DFT results

formula; space group; case; method; remark; CBM depth below vacuum [eV]
Sr2Zr2Sb2OF2; I4/mmm; (1 0 0) slab, 4.3 Å thick film; r²SCAN; -; 3.07
In3GaSe2S2; Pm; two-dimensional (2D) nanosheet, 1-layer; r²SCAN+D3(BJ); doubtful; 4.41